Simulation summary

tungsten ruthenium cobalt silicide (WRu3CoSi5) (P4mm, #99), -2.4% biaxial strain parallel to (001) by DFT (r2SCAN) → cell parameter a 2.841 angstrom, cell length c 14.82 angstrom, ρ 9.528 g/cm³, average distance from each atom to its closest neighbor 2.476 angstrom, shortest Ru–X distance (X in the first shell) 2.495 angstrom, longest Ru–X distance (X = first-shell neighbor) 3.139 angstrom
sudburyite (PdSb) (P63/mmc) by DFT (r2SCAN) → bulk modulus 116 GPa